Sr2TaMoO6 (space group I4/m) / r2SCAN+U / effective mass of electrons in the (001) plane: 0.47 m0
CsNaMoS4 (space group P21/m) / r2SCAN+rVV10 / b-axis electron effective mass: 0.75 m0 / me*[100]: 1.5 m0 / electron effective mass perpendicular to the ab plane: 6.7 m0
LaAsS3 (space group Pna21) / r²SCAN / me*[100]: 1.8 m0 / b-axis electron effective mass: 1.9 m0 / electron effective mass along the c axis: 2.1 m0
RbPuSnBr6 (space group P1) / r2SCAN+rVV10 / effective mass mn* for electrons 7° away from [1−11]: 27 m0
C16H16N2O3S (space group P-1) / r2SCAN+rVV10 / CB effective mass me* at 8° from the a* direction: 14 m0 / effective mass mn* for electrons 12° away from [01−1]: 16 m0
Sr2RhIrO8 (space group P-1) / r²SCAN / electron effective mass at 14° from the normal to the ac plane: 3.1 m0 / CB effective mass me* at 25° from the a* direction: 14 m0 / effective mass mn* for electrons 18° away from [101]: 28 m0
C26H34N2O4 (space group P1) / r2SCAN+rVV10 / effective mass mn* for electrons 2° away from [011]: 7.1 m0 / CB effective mass me* at 10° from the a* direction: 40 m0
Nb2Ir2GaSb (space group I-42d) / r²SCAN / effective mass of electrons in the (001) plane: 0.26 m0 / electron effective mass along the c axis: 0.55 m0